Crystal & Case & Functional & Calculated band gap E$_g$ [eV] \\
\hline
In4P3As & (11-20) film, about 10 Å thick ({110} on the underlying cubic axes), with Sb for the outermost As & HSE06 & 1.53 \\